First-principles data

When La2HfZrN2O4 (C2) is calculated with MGGAC, the calculated band gap is 2.94 eV.
We ran DFT-HSE06 on GaBP2 (P3m1) and found that its calculated band gap is 1.08 eV.